First-principles data

Task: estimate the r²SCAN with HSE06 band edges result for Ba vacancy in BaCuSi2P3 (P21/m) (in the growth that favours it most) (remark: further charges may be stable).
Answer: defect formation enthalpy with the Fermi energy at midgap 2.00 eV

Task: estimate the r²SCAN result for a lithium–silicon defect pair (Li_Al–Si_Al) in wurtzite AlN (P63mc).
Answer: (0/1+) level relative to the valence band maximum 0.20 eV and (1-/0) level relative to the valence band maximum 0.89 eV